compound  functional  remark  ΔE_dim per dimer, negative when the dimer is bound [eV]
gaseous AlF2(OCH3)  ωB97M-V//r2SCAN+rVV10  only r2SCAN+rVV10 has a lab check's verdict  -3.15
gaseous InCl3  ωB97M-V//r2SCAN+rVV10  only r2SCAN+rVV10 has a lab check's verdict  -1.32
gaseous GaF2Br  r2SCAN+rVV10  -  -1.82